Q: What does r²SCAN+rVV10 give for RbMgScCl6 [P-31c] (at 300 K)?
A: The lattice thermal conductivity (a) is 0.99 W/(m K), the lattice thermal conductivity (b) is 0.99 W/(m K) and the lattice thermal conductivity (c) is 0.42 W/(m K).